{"formula": "XA-type Fe2CoSi(1 1 0) surface", "case": "7.8 Å film", "xc": "MACE-MPA-0 (machine-learned potential)", "specific surface energy [J/m²]": 2.17}
{"formula": "Ta3Nb2VC6(0 1 0) surface", "sg": "C2/m, monoclinic", "case": "14.0 Å film", "xc": "PBEsol", "electronic density of states near the Fermi level (within about 0.2 eV) [states/eV per atom]": 0.484}
{"formula": "fergusonite LuTaO4", "sg": "C2/c, monoclinic", "xc": "DD-RSH-CAM", "computed widest DOS gap near the Fermi level EF [eV]": 6.936, "computed E_LUMO − E_HOMO [eV]": 6.936}
{"formula": "Sc2CoNiGa10", "sg": "P4/mmm", "case": "neutral Ga vacancy (next to 8 Ga and 4 Sc), 28-atom cell, from the pure elements", "xc": "TM", "remark": "doubtful: it includes the strain energy of another functional's geometry", "formation energy E_f [eV]": 1.53}
{"formula": "PdZnIn4", "sg": "P4/mmm", "case": "Al substituting for In, 1 in 16", "xc": "PBEsol", "electronic density of states near the Fermi level (within about 0.4 eV) [states/eV per atom]": 0.326}
{"formula": "MoMn2Ga", "sg": "P4/mmm, tetragonal", "case": "W substituting for Mo, 25% W", "xc": "BEEF-vdW", "remark": "doubtful", "total spin magnetic moment of the cell [μB]": 2.512}
{"formula": "Bi4SeS3Cl4", "sg": "Pm", "xc": "PET-OMat-S+D3(BJ) (machine-learned potential)", "bulk elastic modulus [GPa]": 25}
{"formula": "MgZrTiO5(0 0 1) surface", "sg": "C2/m, monoclinic", "case": "10.2 Å film", "xc": "HSEsol", "computed Eg [eV]": 3.52}
{"formula": "NbW2S3Se3", "sg": "Cm", "xc": "MACE-MPA-0 (machine-learned potential)", "remark": "doubtful: it includes the strain energy of another functional's geometry", "formation enthalpy [eV per atom]": -0.76}
{"formula": "K2SBr6", "sg": "Fm-3m", "xc": "r2SCAN", "mean atomic volume [Å^3/atom]": 30.6}
{"formula": "ZnTe(10-10) surface", "sg": "P63mc, hexagonal", "case": "11.1 Å film", "lab value": "ZnTe (F-43m): ionisation energy = 5.79 eV", "xc": "LDA", "ionization energy [eV]": 5.28}
{"formula": "Mo10Si5P", "sg": "C2, monoclinic", "case": "neutral Mo antisite on the Si site (next to 10 Mo), 32-atom cell, from the pure elements", "xc": "HSE06", "remark": "doubtful: it includes the strain energy of another functional's geometry", "formation energy E_f [eV]": 1.83}
{"formula": "Ga6P3As2Sb", "sg": "Cm", "case": "S substituting for As (site 2 of 2), 1 in 6", "xc": "LDA", "computed E_LUMO − E_HOMO [eV]": 0.000}
{"formula": "Ti2Pt2Pd", "sg": "P4/mbm, tetragonal", "case": "Ni substituting for Pt, 1 in 12", "xc": "r2SCAN", "unit-cell parameter a [angstrom]": 7.273, "unit cell dimension c [angstrom]": 2.989, "⟨dNN⟩ (dopant site, 11-fold coordination) [angstrom]": 2.659, "change in average atomic volume [%]": -1.145}
{"formula": "Ti3Zn3N", "sg": "Fd-3m, cubic", "case": "Mo substituting for Ti, 1 in 12", "xc": "r2SCAN", "unit-cell parameter a [angstrom]": 11.39, "⟨dNN⟩ (dopant site, 2-fold coordination) [angstrom]": 2.129, "change in average atomic volume [%]": -0.255}
{"formula": "Zr4AlC2Sb", "sg": "P-6m2, hexagonal", "xc": "r2SCAN+SOC", "remark": "doubtful: it includes the strain energy of another functional's geometry", "formation enthalpy [eV per atom]": -0.85}
{"formula": "SrPdSb(11-20) surface", "sg": "P63/mmc, hexagonal", "case": "6.7 Å film", "xc": "BEEF-vdW", "vacuum work function [eV]": 3.95}
{"formula": "L12 ScRh3(1 1 1) surface", "case": "4.5 Å film", "xc": "HSE06", "vacuum work function [eV]": 4.44}
{"formula": "Nb4AgSnC2", "sg": "P-6m2", "xc": "r2SCAN", "formation enthalpy [eV per atom]": -0.40}
{"formula": "Sc2NS", "sg": "P63/mmc, hexagonal", "case": "neutral N vacancy, 32-atom cell", "xc": "r2SCAN", "electronic density of states near the Fermi level (within about 0.4 eV) [states/eV per atom]": 0.397}
{"formula": "CoAu2In2", "sg": "P3m1, trigonal", "case": "Cu substituting for Au (11-fold site), 1 in 12", "xc": "SOGGA", "electronic density of states near the Fermi level (within about 0.4 eV) [states/eV per atom]": 0.799, "electron spin polarization in an energy window around EF [%]": -46.91, "total spin magnetic moment of the cell [μB]": 6.99, "maximum site-projected spin moment [μB]": 1.222}
{"formula": "CaZnPb", "sg": "P63mc, hexagonal", "xc": "HSE06", "electronic density of states near the Fermi level (within about 0.2 eV) [states/eV per atom]": 0.088}
{"formula": "In3Ga3Al2P8", "sg": "P222, orthorhombic", "case": "B substituting for Al, 1 in 4", "xc": "r2SCAN-L", "remark": "doubtful: it includes the strain energy of another functional's geometry", "energy of substitution [eV]": 2.02}
{"formula": "Hf5NbAl2C4", "sg": "P3m1, trigonal", "xc": "rSCAN", "electronic density of states near the Fermi level (within about 0.4 eV) [states/eV per atom]": 0.258}